First-principles data

1. low-cristobalite SiO₂ (101) facet terminated by single silanols at 4.9/nm², C atom (in C4H12NO3Si; bonded to 3 H and C; C-C 1.52 Å) of the adsorbed product of the step O-SiH2(NEt2)* + O3 → O-SiH2(NEtCHMe-OOOH)* (earlier: SiH2(NEt2)2 binds at O-H and loses NEt2 as HNEt2), adsorbed at an areal density of 0.61/nm²: r²SCAN on r²SCAN+rVV10 geometries (remark: the product may have lower forms) Bader charge of C (ground state) 0.04 e, Bader charge of C (with the core hole, counting its charge) -1.12 e, adsorbate's gain of Bader electrons with the core hole (which overstates the charge transfer) 0.05